DFT results

bare (0001) surface of β-Si<sub>3</sub>N<sub>4</sub>, etch step CHF3(g) → CHF (on 1 N) + 2 F (each on 1 Si), with the surface's Si-N parted, and Si-N and Si-N formed (CHF3 breaking its C-F bond), 1.50 nm² cell by r2SCAN+rVV10 (remark: the surface is metastable, as it has a lower form) → Hirshfeld charge of the reacting N atom (at the transition state) -0.42 e, Hirshfeld charge of the reacting C atom (at the transition state) 0.37 e, Hirshfeld charge of the reacting F atom (at the transition state) -0.18 e, change in the cell's outward dipole (with the products adsorbed, from the surface before the step) -0.14 e Å